Calculations on Yb-doped rocksalt GaN with 8.33% of the cation sites substituted (zero stress, one Ga44Yb4N48 special quasirandom structure (SQS)) with r2SCAN+rVV10 yield a cell volume divided by the number of cation sites of 19.45 Å^3.

Calculations on the reactant complex of the gas-phase reaction Al(CH3CH(CH3)O)(CH3)2 + cyclo[NHSiH2NHSiH2] → Al(cyclo[NSiH2NHSiH2])(CH3)2 + CH3CH(CH3)OH (singlet; second reactant: a molecular model of a silazane ring of two Si; surface modeled: silicon nitride) with ωB97X-D3(BJ) yield a net charge of the first reactant fragment from Hirshfeld population analysis of -0.25 e.

With rev-vdW-DF2//r2SCAN+rVV10, we obtain for TiF4 adsorbed on the amorphous Al2O3 surface carrying 7.2 OH per square nanometre (intact molecule, surface coverage 0.90 nm^-2) (remark: not checked against measurements; partly dissociated, with a bond stretched by over 18%; one small patch, and a learned potential made the glass; the surface is metastable, as it has a lower form; a bond of the surface opens) an E_slab+ads − E_slab − E_ads,free of -1.40 eV.

Calculations on an O atom (bonded to 1 In and 2 Ga; 1.60 Å from the defect) at interstitial H (charge -1; as a hydroxyl; nearest metals Ga at 2.3 Å, In at 2.5 Å, Ga at 2.6 Å, In at 2.8 Å and Ga at 2.9 Å) in amorphous indium gallium zinc oxide with an atomic ratio of In:Ga:Zn = 1:2:1 with r2SCAN (remark: not checked against measurements; a learned potential made the glass; it may ionize in a larger cell; metals trap two of the electrons, and in HSE06 such forms are almost never as stable as charge +1; includes a lasting rearrangement of the glass; without the cell's charged background, about 0.2 eV higher per unit of positive charge; with the core hole its sign may differ) yield an O 1s binding energy shift in the initial-state approximation, relative to the O mean in the pristine film of 0.48 eV and an initial-state O 1s core-level binding energy shift relative to the same atom in the defect-free structure of 0.25 eV.

Calculations on the decomposition of surface-bound O2 to 2 surface-bound oxygen atoms on Ru(10-15) already carrying 8.9 O per nm² (slab cell with a surface area of 1.35 nm²) with RPBE//rev-vdW-DF2 (remark: not checked against measurements; the layer rearranges into a higher form than its reference, and a lower one may exist; the search may have missed a lower arrangement of the layer) yield a ΔrE for separately adsorbed species of -1.80 eV.

Calculations on the reaction Al(CH3CH(CH2)CH3)2(CH2CHCH2)* → Al(CH3CH(CH2)CH3)(CH2CHCH2)* + CH3CH(CH2)CH3* on Al/Rh-terminated RhAl(110) with harmonic transition-state theory on rev-vdW-DF2 (remark: this method missed its lab check on barriers; no saddle was found on the path) yield a log10 of the reverse rate constant in s⁻¹ at 300 °C, per site at unit coverages of 10.3 and a log10 γ at 300 °C, γ = reaction probability per gas-surface collision of 0.0.

With r2SCAN, we obtain for an O atom (bonded to 2 Ga and 2 Zn; 2.91 Å from the defect) at an O vacancy holding one H (charge +1; as H on metal; the missing O was bonded to 2 In and 2 Zn; nearest metals Zn at 1.8 Å, Zn at 2.0 Å, In at 2.3 Å, In at 2.6 Å and Ga at 3.4 Å) in amorphous indium gallium zinc oxide with an atomic ratio of In:Ga:Zn = 2:1:1 (remark: such values missed their lab check; a learned potential made the glass) a ¹⁷O quadrupole coupling constant (C_Q) of 1.73 MHz and an EFG asymmetry parameter η of 0.60.

Calculations on the reaction MoO2I2(g) + 3/2 Si2H6(g) → Mo(s) + SiI2(g) + 2 SiO(g) + 9/2 H2(g) with CCSD(T) with measured sublimation enthalpies yield an enthalpy of reaction at 298 K of 1.91 eV.

Calculations on rhodium interstitial in amorphous Ti42C17N41 (largest-void insertion with ionic relaxation, mean of the per-site values) with r2SCAN (remark: a learned potential made the glass) yield a QB(Rh) at the TS of the lowest-Ea hop of -0.03 e, a V_Bader(Rh) at the lowest-barrier saddle point of 18.5 Å^3, a magnetic moment of Rh at the saddle point of the lowest-barrier hop of 0.0 μB and a dNN(Rh) at the saddle point of the lowest-barrier hop of 2.03 Å.

Calculations on interstitial H in amorphous In-Sn-Zn oxide (In:Sn:Zn = 3:1:2) (145-atom sample no. 4, Fermi level at the conduction band minimum, against ½H2) with HISS (remark: a learned potential made the glass; not checked against measurements) yield a formation energy E^f[X^q] of the lowest-energy site, q = +1 of -0.83 eV, a formation energy at the most stable site in charge state -1 (hydride only at charge -1) of 0.71 eV and a most-stable-site formation energy (charge -1, OH plus two adjacent trapped electrons) of -0.36 eV.

Calculations on the fcc Rh(111) / 7.1 F atoms per nm² / fcc Rh(111) junction (listed from the bottom up, close-packed rows parallel, the two leads aligned) with RPBE (remark: the same calculation in r2SCAN missed its lab check; an idealized interface) yield a lowest work of separation over all cuts of 1.40 J/m^2.

Calculations on hexagonal SiC (4H, P6₃mc) with 1.3×10²¹ Ge atoms/cm³ occupying 2.78% of the Si positions (ordered neutral h-site dopants, 4 C neighbors, undoped-host lattice (r2SCAN), site sym. 3m, w/o SOC) with r2SCAN (remark: not checked against measurements; another form is close in energy, and other methods may prefer it) yield a conduction band velocity normalized to the undoped band's at the level one electron per dopant would reach (corrected for the dopant array's band folding) of 1, an unfolded conduction band (CB) weight at the Fermi level for an electron density equal to the dopant density of 98 %, a Ge character of the conduction band at the Fermi level corresponding to one electron per dopant of 1.5 % and a host CB weight on the substitution site before doping (at EF for one electron per dopant) of 1.9 %.

With HSE06, we obtain for the N_O defect in a-In-Ga-Zn-O with a cation ratio of In:Ga:Zn = 5:1:6 (O site, defect-free cell: d(O–Zn) = 1.99, 2.12 Å, d(O–In) = 2.05, 2.31 Å) (remark: a learned potential made the glass; not checked against measurements, and a related check on crystals missed; one site in one model) an energy of the oxygen vacancy filling reaction with half a molecule of N2 (defect charge 0 unfilled and -1 filled, Fermi level at the conduction band minimum, negative if favoured) of 1.42 eV and an energy of the oxygen vacancy filling reaction with half a molecule of N2 (defect charge +2 unfilled and -1 filled, Fermi level at the conduction band minimum, negative if favoured) of 0.95 eV.

Calculations on the elementary step CCN* + * → C2* + N* on Ir(111) with rev-vdW-DF2 yield a r(C···N) of the scissile bond in the transition structure of 1.95 Å, a modulus of the imaginary harmonic frequency of the transition structure on a rigid slab of 463 cm⁻¹, a q_ads(TS), net Bader charge of -1.10 e and a zero-point energy correction to the forward activation energy of -0.09 eV.

Calculations on a free-standing (101) film of 8 cation layers cut from polar orthorhombic (Pca21) ZrO2 (polar axis c, 1×2 cell, with 1 × (F⁻ added on the positive face and O replaced by F on the negative face) per 74 Å² cell) with r2SCAN+rVV10 (remark: not checked against measurements) yield an out-of-plane distance between metal-ion layers 7 and 8, numbered from the positively poled face of 1.637 Å.

Calculations on a free-standing 2.3 nm thick (111) film of Al (Fm-3m) (10 atomic layers) with PBEsol on rescaled r2SCAN geometries (remark: this method missed its lab check on elements' work functions) yield a Φ of 4.07 eV.

With rev-vdW-DF2, we obtain for TaCl4 (C2/m) (remark: not checked against measurements) a ΔfH at T = 298 K, harmonic, referenced to Ta(s) + Cl2(g) at p(Cl2) = 1 bar of -1.468 eV/atom.

With r2SCAN, we obtain for an O atom (bonded to 1 In, 1 Ga and 1 Zn; 3.76 Å from the defect) at an O vacancy (charge +2; the missing O was bonded to 3 In and 1 Ga; nearest metals Ga at 2.1 Å, In at 2.4 Å, In at 2.4 Å, In at 2.6 Å and In at 3.1 Å) in low-density a-InGaZnO4 (ρ = 5.53 g/cm³) (remark: such values missed their lab check; a learned potential made the glass) a ¹⁷O quadrupole coupling constant (C_Q) of 4.04 MHz and an EFG asymmetry parameter η of 0.34.

Calculations on an isolated pair of neutral Be and La atoms (lowest electronic state found, spin-unrestricted) with scalar-relativistic r2SCAN yield an expectation value of the total spin-squared operator S² at r = 0.125 Å of 0.75, an expectation value of the total spin-squared operator S² at r = 0.15 Å of 0.75, an expectation value of the total spin-squared operator S² at r = 0.2 Å of 0.75, an expectation value of the total spin-squared operator S² at r = 0.25 Å of 0.75, an expectation value of the total spin-squared operator S² at r = 0.3 Å of 0.75 and an expectation value of the total spin-squared operator S² at r = 0.35 Å of 0.75.

With PBEsol on HSE06 geometries, we obtain for a native Si interstitial (Si(i)) in 3C-SiC (F-43m) (3C polytype, charge +1, spin 1/2, about Cs symmetry, nucleus: C with 4 Si at 1.85 to 1.90 Å, 4.25 Å from the atom with the most spin, mean of 2 alike) (remark: this charge is never the stable one; the state is in doubt) an isotropic ¹³C hyperfine coupling constant of 32.7 MHz, a ¹³C anisotropic hyperfine parameter b (A∥ = a + 2b) of 1.74 MHz and a local spin population from Voronoi analysis of 0.021 electrons.

Calculations on the gas-phase reaction Zr(NMe2)3(OMe) → ZrH(NMe2)3 + HCHO with PBE0-D3(BJ) (remark: not checked against measurements) yield a reaction enthalpy at 298 K of 258.9 kJ mol⁻¹ and a reaction entropy at a temperature of 298 K and a pressure of 1 bar of 138 J/(mol K).

With r2SCAN, we obtain for B in an interstitial position (B(i)) in C (Fd-3m) (charge state +1) (remark: such values missed their lab check) a C 1s BE(defective) − BE(pristine), initial state only, 2-atom mean for the higher-valued of 2 kinds of site at 2.6 Å from the defect centre of 1.13 eV and an initial-state contribution to the C 1s XPS binding-energy shift from the pristine crystal, averaged over 4 atoms 3.1 Å from the defect centre of 1.04 eV.

Calculations on the Ge–vacancy complex (GeGa–VN) in hexagonal GaN (charge state 0) with r2SCAN (remark: the vacancy's electrons may be shared out unevenly) yield a mean Bader charge per atom for 3 Ga atoms lying 2.4 Å from the defect center of 1.22 e, a mean Bader charge per atom for 3 N atoms lying 2.5 Å from the defect center of -1.60 e, a mean Bader charge per atom for 5 N atoms lying 3.2 Å from the defect center of -1.59 e, a Bader charge of one N atom 3.3 Å from the defect center of -1.59 e and a mean Bader charge per atom for 3 Ga atoms lying 3.3 Å from the defect center of 1.61 e.

Calculations on SO2 adsorbate on a bare silicon (100) substrate, p(2×2) buckled-dimer surface (intact molecule, surface coverage 0.85 nm^-2) with r2SCAN+rVV10 yield a shortest O-Si bond length between adsorbate and surface of 1.71 Å and a largest change in S-O bond length on adsorption of 0.225 Å.

Calculations on Sn on Hf's site next to interstitial N in monoclinic HfO2 (P21/c) (charge 0, at a 3-fold site of O, C1 symmetry) with RPBE at r2SCAN's lattice yield a length of the defect's N-O bond of 1.339 Å.

Calculations on the reaction SiH3Cl(g) → SiH2Cl* + H* (dissociative adsorption; SiH2Cl goes to the Ge atom and H to the Si atom) at neighbouring atoms of two dimers in one row (bare Si and bare Ge) on clean silicon (001) surface with a 2×1 reconstruction (in-plane supercell area 2.36 nm²) with r2SCAN+rVV10 (remark: this method missed its lab check on barriers; a state with two lone dangling bonds may have a lower, spin-polarized form) yield an activation energy from the adsorbed state of 0.45 eV, a saddle-point energy relative to the separated reactants of -0.03 eV, a reverse barrier of 1.82 eV and an overall activation energy, largest rise from any state to a later one of 0.45 eV.

With G0W0 from r2SCAN + r2SCAN relaxation energies, we obtain for Si on O's site in HfZrO4 (Cmmm) (on the 4g site with 1 Hf + 2 Zr neighbours at a mean 2.10 Å) (remark: the host's gap may be too narrow; the carriers probably lie mostly on the host's atoms; not converged with the cell's size; not checked against measurements) a (2−/0) level relative to the valence band maximum of 4.43 eV.

With r2SCAN, we obtain for an O vacancy (charge +1; the missing O was bonded to 2 Ga and 1 Zn; nearest metals Ga at 1.9 Å, Zn at 2.3 Å, Ga at 2.4 Å, Ga at 2.9 Å and Ga at 3.3 Å) in gallium zinc oxide (amorphous, 2 Ga per 1 Zn) (remark: not checked against measurements; a learned potential made the glass; this form is never the stable one in HSE06) a standard deviation of the full EPR spectrum due to In, Ga and H hyperfine splittings of 103.1 mT, a standard deviation of the full EPR spectrum due to In, Ga and H hyperfine splittings excluding the largest-contributing nucleus of 3.0 mT and an effective fraction of the ~170-atom cell over which the spin is delocalised (participation ratio) of 0.027.

With HSE06-D3//r2SCAN+rVV10, we obtain for Ti(OiPr)4 adsorbed on hydroxylated anatase TiO2(001), with 4.7 terminal OH per nm² (coverage 0.39 per nm², intact) (remark: not checked against measurements; the real surface's reconstruction is left out) an E_slab+ads − E_slab − E_ads,free of -1.88 eV.

With r2SCAN+rVV10, we obtain for Gd-doped polar orthorhombic HfO2 (Pca2₁) with Gd on 6.25% of cation sites and charge-compensating vacancies on 1.56% of O sites (single-domain (001) epitaxial film at -3% in-plane biaxial strain, single Hf30Gd2O63 SQS, 1 ∥ long axis, 3 ∥ polarization defined relative to the fluorite phase) a frozen-ion elastic constant C33 of 470 GPa.

With rev-vdW-DF2//r2SCAN+rVV10, we obtain for the reaction aniline → NHPh* + H* (by N-H scission, opening one of the surface's Si-O bonds) on α-cristobalite SiO2(101) surface with a single-silanol density of 4.9 nm⁻² (in-plane cell area 1.63 nm²) (remark: r2SCAN+rVV10 missed its lab check on barriers) an activation barrier from the adsorbed state of 2.07 eV and an ETS − E(separated reactants) of 1.29 eV.

Calculations on a single gas-phase pair of neutral Nb and Mo atoms (lowest electronic state found, relative to the separated-atom limit) with scalar-relativistic CCSD(T) (remark: not checked against measurements) yield an interatomic potential energy U(r) at r = 0.45 Å of 3507.2 eV, an interatomic potential energy U(r) at r = 0.5 Å of 2516.3 eV, an interatomic potential energy U(r) at r = 0.6 Å of 1408.3 eV, an interatomic potential energy U(r) at r = 0.7 Å of 843.2 eV, an interatomic potential energy U(r) at r = 0.8 Å of 510.8 eV and an interatomic potential energy U(r) at r = 0.9 Å of 304.3 eV.